Calculated properties

| formula | space group | system | theory | lattice parameter a [Å] | cell length b [Å] | c-axis lattice parameter [Å] | crystallographic density D_x [g cm⁻³] | mean nearest-neighbour distance [Å] | shortest Hf nearest-neighbour distance [Å] |
|---|---|---|---|---|---|---|---|---|---|
| TiHfZrTaSe8 | No. 8 | at 4 GPa | r2SCAN+D3(BJ) | 13.29 | 3.569 | 12.40 | 7.228 | 2.571 | 2.590 |